Relaxed structures from a DFT study of these cases:
- a Si dangling bond (backed by three N) with added NH2 near the interface of Si3N4 on the polar faces of GaN
- a Si dangling bond (backed by three N) near the interface of Si3N4 on the polar faces of GaN

They can include metastable forms and reference structures, such as a clean host or a free molecule. Learned potentials proposed many of the starting structures, and made any amorphous part.

A periodic cell (Ga75H22N147Si50), relaxed in r2SCAN:
294
Lattice="11.4786 0 0 -0.4415 11.4701 0 -0.2932 -0.2245 23.9293" pbc="T T T"
H 7.25 10.307 0.02
N 10.167 1.236 0.448
N 0.042 6.634 0.548
N 9.195 4.409 0.696
N 1.692 0.436 0.841
N 7.001 1.971 0.799
N 3.849 2.716 0.842
N 0.771 3.568 0.845
N 6.134 4.984 0.773
N 2.174 8.86 0.83
N 10.544 9.639 0.782
N 4.311 11.094 0.777
N 3.065 5.78 0.868
N 8.309 7.358 0.926
N 5.271 8.082 0.894
N 7.423 10.408 1.01
Ga 8.745 2.503 1.255
Ga 10.141 7.843 1.346
Ga 9.238 10.976 1.316
Ga 6.536 0.278 1.446
Ga 0.409 1.681 1.363
Ga 5.699 3.174 1.415
Ga 10.961 4.88 1.425
Ga 4.758 6.267 1.419
Ga 1.792 7.033 1.367
Ga 0.846 10.185 1.383
Ga 3.38 0.902 1.453
Ga 2.592 4.088 1.467
Ga 7.852 5.564 1.462
Ga 3.923 9.343 1.489
Ga 7.005 8.619 1.557
N 0.36 1.746 3.338
N 8.8 2.51 3.272
N 10.973 4.838 3.343
N 10.109 7.851 3.309
N 9.224 10.943 3.296
N 6.537 0.202 3.4
N 3.478 0.952 3.404
N 5.658 3.265 3.372
N 2.575 4.006 3.409
N 7.879 5.554 3.381
N 4.819 6.322 3.387
N 1.697 7.095 3.352
N 3.913 9.369 3.409
N 0.818 10.127 3.358
N 7.006 8.618 3.461
Ga 1.685 0.454 3.986
Ga 10.095 1.241 3.992
Ga 7.017 2 3.96
Ga 3.904 2.738 4.028
Ga 0.807 3.514 3.998
Ga 9.215 4.273 3.983
Ga 6.106 5.035 4.021
Ga 3.028 5.812 3.983
Ga -0.049 6.608 4.016
Ga 8.355 7.341 4.015
Ga 2.125 8.867 4.019
Ga 10.534 9.652 3.973
Ga 7.46 10.433 4.004
Ga 5.233 8.089 4.056
Ga 4.348 11.162 4.054
N 7.008 1.993 5.931
N 9.215 4.281 5.933
N 3.022 5.811 5.947
N 10.529 9.653 5.933
N 1.688 0.463 5.958
N 10.093 1.23 5.955
N 3.903 2.749 5.978
N 0.809 3.516 5.953
N 6.116 5.039 5.962
N -0.066 6.589 5.962
N 8.344 7.35 5.956
N 5.227 8.102 5.99
N 2.13 8.882 5.967
N 7.455 10.42 5.956
N 4.344 11.166 5.997
Ga 6.561 0.215 6.597
Ga 3.446 0.971 6.618
Ga 0.38 1.737 6.622
Ga 8.764 2.499 6.586
Ga 5.674 3.25 6.591
Ga 2.577 4.029 6.598
Ga 10.98 4.795 6.59
Ga 7.885 5.559 6.563
Ga 4.784 6.306 6.598
Ga 1.712 7.092 6.591
Ga 10.103 7.885 6.6
Ga 7.005 8.631 6.575
Ga 3.895 9.377 6.609
Ga 0.808 10.157 6.617
Ga 9.216 10.917 6.608
N 8.757 2.505 8.538
N 5.666 3.245 8.542
N 10.989 4.798 8.541
N 7.878 5.573 8.5
N 4.786 6.296 8.544
N 1.714 7.096 8.532
N 10.107 7.912 8.549
N 6.996 8.635 8.518
N 3.89 9.364 8.548
N 6.546 0.203 8.558
N 3.443 0.974 8.572
N 0.386 1.735 8.594
N 2.574 4.026 8.556
N 0.814 10.156 8.588
N 9.213 10.917 8.568
Ga 9.202 4.309 9.129
Ga -0.057 6.608 9.137
Ga 8.333 7.361 9.12
Ga 5.232 8.091 9.135
Ga 10.084 1.235 9.194
Ga 6.992 1.987 9.187
Ga 3.895 2.757 9.211
Ga 0.829 3.521 9.238
Ga 6.127 5.025 9.155
Ga 3.01 5.808 9.193
Ga 2.13 8.867 9.218
Ga 7.442 10.405 9.185
Ga 4.316 11.15 9.171
Ga 1.705 0.45 9.28
Ga 10.543 9.687 9.282
N 8.341 7.383 11.035
N 10.058 1.252 11.134
N 9.192 4.349 11.053
N 6.137 4.994 11.107
N 2.999 5.81 11.137
N -0.065 6.643 11.056
N 5.242 8.057 11.071
N 4.273 11.104 11.106
N 6.99 1.971 11.156
N 3.891 2.765 11.166
N 0.819 3.534 11.235
N 2.139 8.841 11.173
N 7.426 10.404 11.153
N 1.714 0.436 11.261
N 10.549 9.751 11.315
Ga 6.471 0.164 11.71
Ga 8.771 2.573 11.7
Ga 10.955 4.876 11.654
Ga 7.866 5.63 11.719
Ga 4.79 6.261 11.695
Ga 10.087 7.906 11.732
Ga 6.996 8.596 11.697
Ga 3.925 9.293 11.739
Ga 0.346 1.718 11.85
Ga 5.662 3.227 11.771
Ga 1.669 7.059 11.811
Ga 3.486 0.973 11.858
Ga 2.594 4.059 11.909
Ga 9.122 11.009 11.865
Ga 0.923 10.113 12.006
H 3.761 1.129 13.44
H 0.203 1.516 13.385
N 6.093 0.001 13.54
N 8.949 2.958 13.553
N 10.787 5.209 13.586
N 8.072 5.779 13.641
N 4.996 6.116 13.594
N 9.989 7.827 13.63
N 6.98 8.289 13.586
N 1.393 7.134 13.732
N 4.047 8.697 13.724
N 2.93 4.278 13.783
N 9.019 0.001 13.93
N 5.563 3.146 13.86
H -0.025 4.54 14.006
N 1.553 9.821 13.951
H 6.533 3.398 14.086
Si 9.149 4.579 14.088
Si 8.394 7.425 14.149
H 4.251 9.633 14.11
Si 5.481 7.631 14.176
Si 4.531 4.659 14.337
Si -0.224 6.844 14.265
H 0.417 2.648 14.445
Si 2.375 8.345 14.47
H 9.312 10.97 14.48
Si 5.584 1.333 14.567
Si 6.951 11.185 14.61
Si 8.828 1.721 14.712
N 0.529 3.39 15.141
Si 2.151 3.898 15.247
Si 0.878 10.592 15.25
N 7.243 1.384 15.268
N 1.502 0.798 15.504
N 10.655 10.634 15.683
N 3.339 2.727 15.829
N 9.204 4.328 15.755
N 4.647 0.46 15.9
N 10.082 1.829 15.921
N 5.676 7.68 15.881
N 8.455 7.843 15.864
N 6.587 10.188 15.919
N -0.397 6.792 16.014
N 4.664 4.832 16.069
Si 10.607 3.452 16.185
N 2.796 8.047 16.152
Si -0.117 0.795 16.287
Si 3.004 1.166 16.273
H 9.035 5.103 16.381
N 1.923 5.249 16.368
Si 7.033 8.606 16.436
H 6.823 5.996 16.766
Si 9.8 7.58 16.909
Si 4.36 7.922 16.89
N 1.284 10.021 16.891
Si 5.268 10.867 16.917
Si 4.5 3.331 16.957
H 6.414 2.087 17.062
Si 0.489 5.752 17.15
Si 3.399 5.395 17.189
Si -0.366 10.189 17.302
N 4.245 9.574 17.522
N 11.083 4.199 17.623
Si 2.508 9.163 17.599
N 5.679 2.38 17.712
N 6.748 5.888 17.763
N 2.588 1.345 17.924
N 10.301 8.911 17.948
N -0.138 0.305 18.008
H 6.05 5.198 17.968
N 9.441 6.425 18.111
N 3.984 6.705 18.094
N 7.106 8.795 18.141
N 6.854 0.132 18.171
N 3.474 4 18.183
H 2.046 0.603 18.341
N 0.638 6.755 18.578
H 8.771 2.149 18.694
Si 2.678 2.72 18.937
Si 8.011 5.945 18.853
Si 7.377 10.373 18.884
Si 5.905 1.281 19.148
N 9.685 2.195 19.136
Si 10.124 3.87 19.096
N 2.119 8.853 19.338
Si 10.382 0.671 19.432
Si 10.615 6.518 19.388
N 8.449 4.414 19.459
N 8.988 10.671 19.517
Si 6.53 8.101 19.679
Si 10.12 9.294 19.654
Si 4.286 6.276 19.816
Si 1.633 7.266 19.939
N 4.99 -0.077 19.95
N 1.325 3.021 19.987
N 3.853 2.286 20.093
N 10.998 4.986 20.086
N 5.441 4.897 20.165
N 4.918 7.911 20.246
N 2.588 5.855 20.291
N 7.535 6.859 20.257
N 9.931 7.769 20.334
N 6.655 9.736 20.315
N 6.423 2.467 20.371
N 2.159 0.318 20.514
Si 7.159 4.012 20.482
Si 1.174 4.655 20.637
N -0.013 9.89 20.6
Si 1.733 10.061 20.587
Si 3.794 0.733 20.795
Si 4.914 3.367 20.752
Si 4.806 9.722 20.797
Si 1.146 1.59 21.07
H -0.373 10.697 21.126
N 11.007 0.928 21.151
Si 8.717 7.373 21.479
H 0.188 8.228 21.526
N 0.73 7.364 21.566
N 3.156 9.867 21.675
Si 7.278 10.086 21.913
N 8.376 0.282 22.148
N 7.37 4.292 22.209
N 0.804 4.827 22.343
N 8.232 8.75 22.329
N 4.525 3.631 22.411
N 9.567 6.02 22.368
N 5.547 10.138 22.403
H 7.574 0.818 22.502
N 4.095 0.936 22.471
Si 9.815 1.257 22.506
N 10.135 3.035 22.526
N 1.69 2.295 22.551
H 5.5 6.115 22.566
Si -0.142 6.234 22.654
Si 8.985 4.397 22.851
Si 5.789 4.72 22.955
Si 4.067 10.82 22.954
Si 3.442 2.4 23.052
Si 0.396 3.35 23.053
H 1.938 8.632 23.737
H 10.173 9.397 23.69
H 7.962 7.288 23.844
H 5.015 7.91 23.803

A periodic cell (Ga75H22N147Si50), relaxed in r2SCAN:
294
Lattice="11.4786 0 0 -0.4415 11.4701 0 -0.2932 -0.2245 23.9293" pbc="T T T"
H 7.246 10.303 0.022
N 10.165 1.23 0.449
N 0.038 6.628 0.546
N 9.192 4.403 0.696
N 1.69 0.429 0.843
N 6.998 1.964 0.8
N 3.845 2.709 0.847
N 0.768 3.562 0.845
N 6.131 4.978 0.775
N 2.171 8.855 0.831
N 10.541 9.633 0.782
N 4.308 11.088 0.78
N 3.062 5.774 0.869
N 8.307 7.353 0.925
N 5.268 8.076 0.895
N 7.421 10.402 1.011
Ga 8.743 2.497 1.255
Ga 10.138 7.837 1.345
Ga 9.236 10.97 1.317
Ga 6.533 0.272 1.448
Ga 0.407 1.676 1.363
Ga 5.697 3.168 1.415
Ga 10.958 4.874 1.424
Ga 4.755 6.261 1.42
Ga 1.788 7.027 1.367
Ga 0.844 10.18 1.385
Ga 3.376 0.896 1.457
Ga 2.589 4.083 1.469
Ga 7.849 5.559 1.462
Ga 3.921 9.336 1.491
Ga 7.002 8.613 1.557
N 0.358 1.74 3.339
N 8.799 2.504 3.272
N 10.971 4.832 3.343
N 10.108 7.846 3.309
N 9.222 10.937 3.297
N 6.535 0.196 3.401
N 3.476 0.946 3.406
N 5.656 3.259 3.373
N 2.573 4.001 3.41
N 7.877 5.549 3.382
N 4.817 6.317 3.388
N 1.695 7.089 3.352
N 3.911 9.363 3.411
N 0.816 10.121 3.36
N 7.004 8.612 3.461
Ga 1.683 0.448 3.988
Ga 10.093 1.236 3.992
Ga 7.015 1.995 3.961
Ga 3.903 2.732 4.029
Ga 0.805 3.508 3.999
Ga 9.213 4.267 3.983
Ga 6.104 5.029 4.021
Ga 3.026 5.806 3.984
Ga -0.05 6.603 4.016
Ga 8.353 7.335 4.016
Ga 2.123 8.861 4.02
Ga 10.532 9.645 3.974
Ga 7.458 10.427 4.005
Ga 5.231 8.083 4.058
Ga 4.346 11.156 4.056
N 7.007 1.987 5.932
N 9.214 4.275 5.934
N 3.021 5.806 5.948
N 10.528 9.648 5.934
N 1.687 0.457 5.96
N 10.092 1.223 5.955
N 3.902 2.743 5.979
N 0.808 3.51 5.954
N 6.115 5.033 5.962
N -0.067 6.584 5.962
N 8.343 7.345 5.957
N 5.227 8.097 5.991
N 2.13 8.876 5.969
N 7.454 10.414 5.957
N 4.343 11.16 5.999
Ga 6.56 0.209 6.598
Ga 3.445 0.965 6.62
Ga 0.379 1.731 6.622
Ga 8.763 2.493 6.585
Ga 5.673 3.244 6.591
Ga 2.576 4.024 6.599
Ga 10.979 4.79 6.59
Ga 7.884 5.554 6.563
Ga 4.783 6.3 6.599
Ga 1.711 7.087 6.593
Ga 10.102 7.879 6.601
Ga 7.004 8.626 6.576
Ga 3.894 9.371 6.611
Ga 0.808 10.151 6.62
Ga 9.216 10.911 6.608
N 8.757 2.499 8.537
N 5.665 3.239 8.543
N 10.99 4.793 8.541
N 7.878 5.568 8.499
N 4.786 6.291 8.546
N 1.714 7.091 8.534
N 6.995 8.629 8.52
N 6.546 0.196 8.559
N 3.443 0.968 8.575
N 0.387 1.728 8.594
N 2.574 4.02 8.557
N 10.107 7.906 8.55
N 3.89 9.359 8.55
N 0.814 10.15 8.591
N 9.213 10.91 8.569
Ga 9.203 4.304 9.127
Ga -0.056 6.603 9.138
Ga 8.333 7.356 9.121
Ga 5.233 8.085 9.139
Ga 10.085 1.228 9.193
Ga 6.991 1.981 9.186
Ga 3.895 2.752 9.213
Ga 0.829 3.515 9.238
Ga 6.127 5.02 9.155
Ga 3.01 5.803 9.195
Ga 2.131 8.861 9.221
Ga 7.442 10.399 9.187
Ga 4.316 11.144 9.173
Ga 1.705 0.444 9.282
Ga 10.543 9.681 9.284
N 9.193 4.345 11.049
N 8.342 7.379 11.036
N 10.061 1.244 11.131
N 6.138 4.989 11.107
N 3 5.804 11.139
N -0.063 6.637 11.057
N 5.244 8.051 11.075
N 4.273 11.098 11.109
N 6.989 1.964 11.153
N 3.891 2.759 11.167
N 0.819 3.528 11.233
N 2.142 8.835 11.178
N 7.427 10.398 11.156
N 1.715 0.431 11.265
N 10.55 9.745 11.317
Ga 6.472 0.16 11.71
Ga 8.772 2.566 11.692
Ga 10.955 4.87 11.653
Ga 7.867 5.625 11.718
Ga 4.792 6.256 11.697
Ga 10.089 7.899 11.733
Ga 6.998 8.59 11.702
Ga 3.928 9.287 11.745
Ga 5.663 3.222 11.769
Ga 1.671 7.052 11.814
Ga 3.486 0.968 11.86
Ga 0.346 1.713 11.851
Ga 2.592 4.053 11.911
Ga 9.124 11.004 11.868
Ga 0.925 10.106 12.008
H 3.767 1.127 13.443
H 0.206 1.52 13.388
N 6.095 -0.001 13.541
N 8.952 2.951 13.538
N 10.789 5.202 13.585
N 8.073 5.774 13.637
N 4.997 6.107 13.597
N 9.994 7.819 13.63
N 6.982 8.281 13.593
N 1.399 7.126 13.736
N 4.054 8.688 13.738
N 2.924 4.273 13.785
N 9.021 0.002 13.931
N 5.56 3.141 13.858
H -0.024 4.533 14.006
N 1.559 9.814 13.957
H 6.529 3.397 14.088
Si 9.147 4.572 14.081
H 4.258 9.625 14.12
Si 8.4 7.417 14.153
Si 5.488 7.616 14.182
Si 4.526 4.65 14.335
Si -0.22 6.835 14.267
H 0.416 2.654 14.455
Si 2.378 8.336 14.476
H 9.314 10.97 14.483
Si 5.583 1.331 14.564
Si 6.955 11.19 14.61
Si 8.83 1.729 14.713
N 0.526 3.396 15.151
N 7.244 1.386 15.268
Si 2.148 3.902 15.255
Si 0.878 10.588 15.251
N 1.502 0.794 15.502
N 9.2 4.313 15.74
N 10.656 10.632 15.684
N 3.333 2.722 15.829
N 4.648 0.461 15.902
N 10.085 1.828 15.921
N 5.692 7.659 15.899
N 8.469 7.856 15.863
N 6.584 10.187 15.917
N -0.386 6.79 16.015
N 4.656 4.822 16.063
Si 10.599 3.456 16.193
N 2.801 8.039 16.162
Si -0.117 0.794 16.286
Si 3.001 1.161 16.273
H 8.83 4.996 16.389
N 1.93 5.249 16.384
Si 7.045 8.613 16.429
H 6.492 6.158 16.839
Si 9.809 7.573 16.908
Si 4.366 7.927 16.899
N 1.285 10.021 16.893
Si 5.266 10.869 16.917
Si 4.494 3.323 16.956
H 6.415 2.081 17.055
Si 3.415 5.391 17.196
Si 0.489 5.75 17.158
Si -0.365 10.189 17.304
N 4.246 9.576 17.522
N 11.079 4.198 17.63
N 6.894 5.629 17.595
Si 2.508 9.163 17.602
N 5.688 2.385 17.71
H 6.395 4.766 17.727
N 2.591 1.34 17.926
N 10.305 8.91 17.95
N -0.138 0.307 18.008
N 9.462 6.438 18.124
N 4.038 6.693 18.095
N 7.09 8.77 18.14
N 6.851 0.125 18.171
N 3.48 3.994 18.188
H 2.052 0.598 18.345
N 0.644 6.753 18.587
H 8.744 2.154 18.748
Si 8.007 5.936 18.796
Si 2.68 2.715 18.94
Si 7.373 10.362 18.881
N 9.68 2.197 19.14
Si 10.113 3.874 19.096
Si 5.906 1.281 19.153
N 2.126 8.849 19.34
Si 10.377 0.67 19.429
N 8.436 4.417 19.446
Si 10.618 6.522 19.399
N 8.983 10.666 19.511
Si 6.523 8.106 19.701
Si 10.12 9.29 19.653
Si 4.3 6.262 19.821
Si 1.64 7.261 19.944
N 4.989 -0.08 19.953
N 1.326 3.016 19.988
N 3.855 2.28 20.095
N 10.993 4.984 20.09
N 5.443 4.889 20.186
N 7.528 6.848 20.218
N 2.596 5.85 20.288
N 9.929 7.771 20.345
N 4.915 7.907 20.262
N 6.651 9.738 20.314
N 6.426 2.469 20.371
N 2.157 0.315 20.513
Si 7.146 4.031 20.477
Si 1.171 4.65 20.636
N -0.013 9.887 20.597
Si 1.731 10.058 20.587
Si 3.792 0.729 20.798
Si 4.915 3.357 20.762
Si 4.797 9.72 20.802
Si 1.143 1.585 21.07
H -0.372 10.695 21.122
N 11.004 0.921 21.151
Si 8.705 7.357 21.466
H 0.189 8.222 21.524
N 0.731 7.358 21.566
N 3.15 9.864 21.679
Si 7.27 10.078 21.916
N 8.376 0.27 22.153
N 7.365 4.295 22.209
N 0.802 4.822 22.343
N 8.204 8.724 22.323
N 4.522 3.622 22.419
N 9.561 6.012 22.363
N 5.541 10.135 22.405
H 7.576 0.805 22.512
N 4.09 0.931 22.474
Si 9.814 1.25 22.507
N 10.132 3.028 22.526
N 1.686 2.288 22.552
H 5.489 6.112 22.574
Si -0.147 6.228 22.651
Si 8.98 4.39 22.85
Si 5.784 4.716 22.957
Si 4.062 10.816 22.959
Si 3.437 2.393 23.056
Si 0.392 3.345 23.053
H 1.936 8.627 23.738
H 10.177 9.393 23.69
H 7.959 7.285 23.843
H 5.012 7.903 23.804

A periodic cell (Ga75H22N147Si50), relaxed in r2SCAN:
294
Lattice="11.4786 0 0 -0.4415 11.4701 0 -0.2932 -0.2245 23.9293" pbc="T T T"
H 7.247 10.304 0.023
N 10.165 1.232 0.451
N 0.039 6.629 0.547
N 9.193 4.404 0.697
N 1.69 0.431 0.844
N 6.999 1.966 0.801
N 3.846 2.71 0.848
N 0.768 3.564 0.847
N 6.132 4.98 0.777
N 2.171 8.856 0.832
N 10.542 9.635 0.783
N 4.309 11.089 0.782
N 3.062 5.775 0.871
N 8.308 7.354 0.927
N 5.268 8.078 0.896
N 7.422 10.404 1.012
Ga 8.744 2.499 1.257
Ga 10.138 7.839 1.347
Ga 9.236 10.972 1.318
Ga 6.534 0.273 1.45
Ga 0.408 1.677 1.365
Ga 5.697 3.169 1.417
Ga 10.958 4.875 1.426
Ga 4.755 6.263 1.422
Ga 1.789 7.029 1.368
Ga 0.845 10.181 1.387
Ga 3.377 0.897 1.459
Ga 2.589 4.085 1.47
Ga 7.85 5.56 1.463
Ga 3.921 9.338 1.493
Ga 7.003 8.614 1.558
N 0.359 1.741 3.341
N 8.799 2.505 3.274
N 10.971 4.834 3.345
N 10.108 7.847 3.31
N 9.223 10.938 3.298
N 6.535 0.198 3.403
N 3.476 0.947 3.408
N 5.657 3.26 3.375
N 2.573 4.003 3.412
N 7.877 5.551 3.383
N 4.817 6.318 3.39
N 1.695 7.091 3.353
N 3.912 9.365 3.412
N 0.817 10.123 3.361
N 7.005 8.613 3.463
Ga 1.683 0.45 3.989
Ga 10.094 1.237 3.993
Ga 7.016 1.996 3.963
Ga 3.903 2.734 4.031
Ga 0.806 3.51 4
Ga 9.213 4.269 3.984
Ga 6.104 5.031 4.023
Ga 3.026 5.808 3.986
Ga -0.05 6.604 4.018
Ga 8.354 7.336 4.017
Ga 2.124 8.863 4.022
Ga 10.533 9.647 3.976
Ga 7.458 10.428 4.006
Ga 5.232 8.085 4.059
Ga 4.347 11.158 4.057
N 7.008 1.989 5.933
N 9.215 4.277 5.935
N 3.022 5.807 5.95
N 10.529 9.649 5.936
N 1.688 0.458 5.961
N 10.093 1.225 5.957
N 3.902 2.744 5.98
N 0.809 3.512 5.955
N 6.115 5.035 5.964
N -0.066 6.585 5.964
N 8.344 7.347 5.958
N 5.227 8.098 5.993
N 2.13 8.878 5.97
N 7.455 10.416 5.958
N 4.343 11.161 6
Ga 6.56 0.21 6.599
Ga 3.446 0.967 6.621
Ga 0.38 1.733 6.624
Ga 8.764 2.495 6.587
Ga 5.674 3.246 6.593
Ga 2.576 4.026 6.6
Ga 10.98 4.791 6.591
Ga 7.884 5.556 6.564
Ga 4.784 6.302 6.6
Ga 1.712 7.088 6.594
Ga 10.103 7.88 6.602
Ga 7.005 8.627 6.577
Ga 3.894 9.373 6.612
Ga 0.808 10.153 6.621
Ga 9.216 10.913 6.61
N 8.758 2.501 8.539
N 5.665 3.241 8.544
N 10.99 4.795 8.542
N 7.878 5.57 8.501
N 4.787 6.293 8.547
N 1.715 7.093 8.535
N 6.996 8.631 8.521
N 6.547 0.198 8.561
N 3.444 0.97 8.576
N 0.388 1.73 8.596
N 2.575 4.022 8.558
N 10.107 7.908 8.552
N 3.89 9.36 8.552
N 0.815 10.152 8.593
N 9.213 10.912 8.57
Ga 9.203 4.305 9.128
Ga -0.056 6.604 9.139
Ga 8.333 7.358 9.123
Ga 5.233 8.087 9.14
Ga 10.085 1.23 9.194
Ga 6.992 1.983 9.187
Ga 3.895 2.754 9.214
Ga 0.829 3.517 9.239
Ga 6.127 5.022 9.156
Ga 3.011 5.804 9.196
Ga 2.132 8.863 9.222
Ga 7.443 10.401 9.188
Ga 4.317 11.145 9.174
Ga 1.705 0.446 9.284
Ga 10.544 9.683 9.285
N 8.342 7.381 11.038
N 10.062 1.246 11.132
N 9.194 4.347 11.051
N 6.138 4.991 11.108
N 3.001 5.806 11.141
N -0.062 6.639 11.058
N 5.244 8.053 11.077
N 4.274 11.099 11.11
N 6.99 1.966 11.155
N 3.892 2.761 11.169
N 0.82 3.53 11.234
N 2.143 8.837 11.179
N 7.427 10.399 11.157
N 1.716 0.432 11.267
N 10.551 9.747 11.319
Ga 6.473 0.161 11.711
Ga 8.773 2.568 11.693
Ga 10.956 4.872 11.655
Ga 7.868 5.627 11.719
Ga 4.792 6.257 11.699
Ga 10.09 7.901 11.734
Ga 6.998 8.592 11.704
Ga 3.929 9.289 11.746
Ga 5.664 3.223 11.77
Ga 1.672 7.054 11.816
Ga 3.488 0.969 11.861
Ga 0.347 1.715 11.853
Ga 2.593 4.054 11.912
Ga 9.124 11.006 11.869
Ga 0.925 10.108 12.01
H 3.771 1.127 13.444
H 0.205 1.521 13.389
N 6.095 0 13.542
N 8.952 2.953 13.54
N 10.789 5.203 13.587
N 8.073 5.776 13.639
N 4.997 6.109 13.598
N 9.994 7.821 13.632
N 6.982 8.283 13.594
N 1.399 7.128 13.737
N 4.055 8.689 13.739
N 2.924 4.275 13.786
N 9.021 0.004 13.932
N 5.561 3.143 13.859
H -0.025 4.534 14.007
N 1.559 9.816 13.958
H 6.529 3.398 14.089
Si 9.147 4.574 14.083
H 4.258 9.627 14.121
Si 8.401 7.419 14.155
Si 5.488 7.618 14.183
Si 4.526 4.652 14.336
Si -0.22 6.837 14.268
H 0.416 2.656 14.456
Si 2.379 8.338 14.478
H 9.314 10.972 14.484
Si 5.582 1.333 14.564
Si 6.955 11.191 14.611
Si 8.83 1.73 14.714
N 0.526 3.397 15.153
N 7.243 1.388 15.268
Si 2.149 3.904 15.256
Si 0.879 10.589 15.252
N 1.502 0.796 15.503
N 9.2 4.314 15.742
N 10.657 10.633 15.685
N 3.334 2.724 15.83
N 4.648 0.462 15.903
N 10.085 1.83 15.922
N 5.692 7.661 15.9
N 8.469 7.858 15.865
N 6.584 10.188 15.919
N -0.386 6.792 16.016
N 4.657 4.823 16.064
Si 10.6 3.458 16.194
N 2.802 8.041 16.164
Si -0.117 0.796 16.287
Si 3.001 1.162 16.274
H 8.831 4.998 16.391
N 1.931 5.251 16.385
Si 7.046 8.615 16.43
H 6.493 6.162 16.84
Si 9.81 7.575 16.91
Si 4.366 7.928 16.9
N 1.286 10.022 16.894
Si 5.266 10.87 16.918
Si 4.494 3.324 16.956
H 6.415 2.082 17.056
Si 3.416 5.393 17.197
Si 0.489 5.751 17.159
Si -0.365 10.191 17.305
N 4.246 9.578 17.524
N 11.079 4.199 17.631
N 6.893 5.632 17.597
Si 2.508 9.164 17.604
N 5.688 2.387 17.711
H 6.39 4.771 17.73
N 2.591 1.342 17.927
N -0.138 0.309 18.009
N 10.305 8.912 17.951
N 9.461 6.44 18.125
N 4.037 6.695 18.097
N 7.09 8.772 18.141
N 6.85 0.127 18.172
N 3.48 3.996 18.189
H 2.053 0.599 18.347
N 0.644 6.754 18.588
H 8.744 2.155 18.749
Si 8.007 5.938 18.798
Si 2.68 2.717 18.941
Si 7.373 10.364 18.882
N 9.679 2.199 19.142
Si 10.113 3.876 19.097
Si 5.905 1.283 19.154
N 2.126 8.851 19.341
Si 10.377 0.672 19.43
N 8.436 4.418 19.447
Si 10.618 6.523 19.4
N 8.983 10.667 19.513
Si 6.523 8.108 19.703
Si 10.12 9.292 19.654
Si 4.3 6.263 19.823
Si 1.64 7.262 19.945
N 4.989 -0.079 19.955
N 1.327 3.018 19.99
N 3.857 2.281 20.095
N 10.994 4.985 20.091
N 5.443 4.891 20.187
N 7.529 6.85 20.22
N 2.596 5.851 20.29
N 9.929 7.772 20.346
N 4.915 7.909 20.264
N 6.651 9.74 20.315
N 6.426 2.47 20.373
N 2.157 0.316 20.515
Si 7.147 4.032 20.478
Si 1.171 4.652 20.637
N -0.013 9.889 20.599
Si 1.732 10.059 20.588
Si 3.792 0.73 20.799
Si 4.916 3.358 20.764
Si 4.797 9.722 20.803
Si 1.143 1.587 21.071
H -0.372 10.697 21.123
N 11.004 0.923 21.152
Si 8.705 7.359 21.468
H 0.189 8.223 21.526
N 0.732 7.36 21.568
N 3.151 9.866 21.681
Si 7.271 10.08 21.917
N 8.377 0.272 22.155
N 7.366 4.296 22.21
N 0.802 4.824 22.344
N 8.204 8.726 22.324
N 4.522 3.624 22.42
N 9.561 6.014 22.365
N 5.542 10.136 22.406
H 7.576 0.807 22.515
N 4.09 0.933 22.476
Si 9.814 1.251 22.508
N 10.132 3.029 22.528
N 1.686 2.29 22.554
H 5.492 6.114 22.575
Si -0.147 6.23 22.652
Si 8.98 4.392 22.851
Si 5.785 4.718 22.958
Si 4.062 10.818 22.96
Si 3.437 2.395 23.058
Si 0.392 3.347 23.054
H 1.936 8.629 23.739
H 10.178 9.394 23.691
H 7.96 7.287 23.845
H 5.012 7.905 23.805
